Calculated properties

CNBr (space group Pmmn) / HSE06+D3 / enthalpy of formation: 0.53 eV/atom [experiment: formation enthalpy 33.58 kcal/mol (298 K)]